Computed values

Within HSE06, a neutral B vacancy (V<sub>B</sub>) in cubic Ti<sub>2</sub>Ir<sub>6</sub>B in Fm-3m, No. 225 (36-site supercell, all Δμ = 0 relative to the elemental phases) (remark: doubtful: it includes the strain energy of another functional's geometry) is found to have a formation energy E<sub>f</sub> of 0.57 eV.

Ti3GeO8 in P2 was studied in HSE06, where its calculated widest band gap in the vicinity of the Fermi level equals 3.769 eV and its calculated E<sub>LUMO</sub> − E<sub>HOMO</sub> equals 3.769 eV.

Within r2SCAN+D4, the (100) surface of orthorhombic In<sub>2</sub>STe<sub>2</sub> in Imm2, No. 44 (film thickness 6.5 Å) is found to have an ionization potential of 5.74 eV.

tetragonal BaSn<sub>2</sub>Ge in I-42m, No. 121 was studied in PBEsol, where its average DOS within approximately ±0.4 eV of the Fermi level equals 0.469 states/eV per atom, its G<sub>VRH</sub> equals 23.94 GPa, its Hill-averaged Young's modulus equals 60.46 GPa, its largest normal-mode wavenumber at the simulation cell's Brillouin-zone center equals 163.0 cm^-1, its BaGe<sub>3</sub>–BaSn<sub>3</sub> mixing energy (I4/mmm endmembers as reference) equals 20.83 meV atom⁻¹ and its Poisson's ratio (Voigt–Reuss–Hill average) equals 0.263.

orthorhombic Ga<sub>2</sub>AlP<sub>3</sub> in F222, No. 22 was studied in PBEsol, where its atomic volume equals 16.0 A^3/atom.

Within r2SCAN, the (100) surface of Mg3S2Se in Immm (3.7 Å film) is found to have an ionization potential of 5.70 eV.

Ni-site Rh (Rh<sub>Ni</sub>) in rhombohedral nickel oxide in R-3m, No. 166 (substituted fraction x = 1/14) was studied in optB88-vdW+U, where its total magnetization of the cell equals 1 μ_B and its maximum site-projected spin moment equals 1.729 μ_B.

orthorhombic LaTi<sub>2</sub>B<sub>2</sub> in Fmmm, No. 69 was studied in PBEsol, where its lattice parameter a equals 5.458 Å, its unit cell dimension b equals 5.457 Å, its cell length c equals 10.86 Å, its calculated density equals 5.260 g/cm³, its nearest-neighbor distance averaged over all atoms equals 2.456 Å and its avg. distance from Ti to its 4 NNs equals 2.295 Å.

Within r2SCAN, the (110) surface of cubic Rb<sub>2</sub>NaCrF<sub>6</sub> in Fm-3m, No. 225 (film thickness 5.9 Å) is found to have a maximum site-projected spin moment of 2.501 μ_B.

The (100) surface of tetragonal LaRhNP in P4/nmm, No. 129 (film thickness 3.9 Å) was studied in r2SCAN, where its surface energy per unit area equals 1.27 J m⁻².

Within HSE06, a neutral N vacancy (site 4 of 4) in Ga3Al3N4As2 in P3m1 (36-atom cell, from the pure elements) (remark: doubtful: it includes the strain energy of another functional's geometry) is found to have a formation energy E<sub>f</sub> of 2.88 eV.

Within vdW-DF-C09, Si-site As (As<sub>Si</sub>) in tetragonal WSi in P4/nmm, No. 129 (substituted fraction x = 1/16) is found to have an average DOS within approximately ±0.4 eV of the Fermi level of 0.296 states/eV per atom.

Within r2SCAN, the (110) surface of MgSc2Zn in P4mm (6.6 Å film) is found to have a surface energy per unit area of 1.11 J m⁻².

rhombohedral Ni<sub>6</sub>Co<sub>2</sub>CuIn<sub>6</sub> in R-3, No. 148 was studied in SOGGA11, where its average DOS within approximately ±0.4 eV of the Fermi level equals 0.947 states/eV per atom, its spin polarization around the Fermi energy equals -39.99 % and its maximum site-projected spin moment equals 1.681 μ_B.

CoAl5 in P-3m1 was studied in PBEsol, where its atomic volume equals 14.7 A^3/atom.

Within PBEsol+DMFT, orthorhombic Sc<sub>4</sub>Ru<sub>3</sub>Co in Fmmm, No. 69 is found to have a maximum dynamically screened moment of a d shell in the paramagnetic state of 0.254 μ_B, a maximum short-time (τ = 0) d-shell moment of 1.430 μ_B and an effective mass enhancement of 1.191.

monoclinic Cd<sub>4</sub>AlZn<sub>7</sub>S<sub>12</sub> in Cm, No. 8 (short dopant–dopant distance) was studied in MACE-MPA-0+D3(BJ) (machine-learned potential), where its E<sub>int</sub> of the pair (< 0 for attraction) equals 0.507 eV.

The (10-10) surface of ZnSnF6 in R-3 (6.0 Å film) was studied in HSE06, where its calculated direct band gap equals 4.667 eV.

LiScTiRuO6 in P21 was studied in r2SCAN, where its magnetic moment equals 0.20 μ_B/atom.

monoclinic LaCO in C2/m, No. 12 was studied in r2SCAN+D4, where its calculated direct band gap equals 3.393 eV.

NbRh2Zn in I4/mmm was studied in r2SCAN, where its lattice parameter a equals 4.083 Å and its cell length c equals 6.987 Å.

Within r2SCAN+SOC, neutral Ta on the W site (Ta<sub>W</sub>) (site 2 of 3) in orthorhombic Ta<sub>3</sub>W<sub>2</sub>Mo in Cmmm, No. 65 (36-atom host supercell) is found to have an average DOS within approximately ±0.4 eV of the Fermi level of 0.765 states/eV per atom.

Within r2SCAN+D3(BJ), neutral O in an interstitial position (O<sub>i</sub>) in rhombohedral Pd<sub>3</sub>AuP<sub>8</sub> in R-3, No. 148 (24-atom host supercell) is found to have an average DOS within approximately ±0.4 eV of the Fermi level of 0.305 states/eV per atom.

A sheet of MnPdO4 in C2/m (1 layer) was studied in r2SCAN (remark: not the ground state; doubtful), where its effective mass of electrons equals 1.53 mₑ.

Within BEEF-vdW, the (0001) surface of rhombohedral TiZn<sub>6</sub> in R-3m, No. 166 (film thickness 6.9 Å) is found to have a calculated bandgap of 0.00 eV.

Within r2SCAN, Ca-site Bi (Bi<sub>Ca</sub>) in orthorhombic calcium titanate (with 25% bismuth) (remark: doubtful) is found to have a total magnetization of the cell of 0.264 μ_B and a maximum site-projected spin moment of 0.055 μ_B.

The (001) surface of cubic Sr<sub>2</sub>P in Fd-3m, No. 227 (film thickness 6.2 Å) was studied in r2SCAN, where its nearest-neighbor distance averaged over all atoms equals 2.951 Å, its height difference between the highest and lowest nuclei in the film equals 3.178 Å and its min. internuclear distance equals 2.928 Å.

The (11-20) surface of rhombohedral Sc<sub>4</sub>Pd<sub>2</sub>AuIn in R-3m, No. 166 (film thickness 9.5 Å) was studied in r2SCAN, where its calculated bandgap equals 0.00 eV.

Within HSE06, monoclinic TaNbO<sub>5</sub> in Cm, No. 8 (remark: doubtful: two programs disagree under PBEsol) is found to have a lattice parameter a of 8.533 Å.

A neutral Zn vacancy (V<sub>Zn</sub>) (site 1 of 2) in tetragonal Zn<sub>3</sub>GaAl<sub>12</sub> in P4/mmm, No. 123 (32-atom host supercell) was studied in r2SCAN, where its mean outward relaxation of the nearest neighbours around the defect equals -0.034 Å and its maximum host-atom displacement Δr<sub>max</sub> equals 0.074 Å.

Within PET-OMat-S (machine-learned potential), tetragonal IrNi<sub>4</sub>Zn<sub>5</sub> in P4/mmm, No. 123 is found to have an atomic volume of 12.4 A^3/atom.

Within PBEsol, Si-site Al (Al<sub>Si</sub>) (5-fold site) in orthorhombic Sr<sub>2</sub>Au<sub>4</sub>ZnSi<sub>3</sub> in C222, No. 21 (substituted fraction x = 1/9) is found to have a substitution energy E<sub>sub</sub> of -0.22 eV.